Formula; Space group; Theory; Theoretical energy band gap [eV]
Zr6Cr; R-3; DFT (r2SCAN); 0.0